First-principles data

We ran HSEsol on Sc8Zr2LiZn intermetallic in I4/mmm and found that its volume is 22.4 Å³/atom.
When the indium scandium aluminum nitride InScAl6N8 in P3m1 is calculated with PET-MAD-S 1.6 (machine-learned potential), the volume is 11.5 Å³/atom.